With DFT (r2SCAN), we obtain for Sr$_2$Cu$_9$Al (Cmmm) a G-modulus of 37 GPa and a Young's modulus of 97 GPa. With DD-r2SCANH with spin-orbit coupling, we obtain for Ba$_3$Ga$_4$O$_9$ (P-1) a minimum direct energy gap less the fundamental gap with the dielectric-dependent hybrid DD-r²SCANH of 0.06 eV. With DFT (r2SCAN), we obtain for CsSnS$_3$ (P-1) a magnetic moment of 0.00 μB per atom. Calculations on copper in an interstitial position in orthorhombic CaZrO$_3$ (Pnma) with the study of a defect (r2SCAN, against HSE06's band edges) yield a defect formation energy E$_f$ (E$_F$ at midgap, most favorable chemical potentials) of 2.65 eV and a formation energy of the interstitial with the Fermi level at midgap, referenced to the pure element of 2.65 eV. With DFT (r2SCAN), we obtain for LiSr$_4$Si$_4$N$_8$F(110) (P4nc) a surface energy per unit area of 1.47 J/m2. Calculations on CoIr$_4$(312) (I4/m) with DFT (r2SCAN) yield a surface energy per unit area of 2.92 J/m2. Calculations on double perovskite Sr2MgUO6 with hybrid DFT (HSE06) (remark: or more) yield a smallest principal electron effective mass (HSE06) of 50 mₑ and a HSE06 electron effective mass along the heaviest direction of 50 mₑ. With DFT (r2SCAN), we obtain for La$_2$Ni$_3$Ge (P-6m2) a theoretical density of 7.24 g/cm3, an energy relative to competing phases of 30 meV atom⁻¹, a cohesive energy of 4.78 eV/atom and a total density of states (TDOS) at E$_F$ of 0.52 per eV per atom.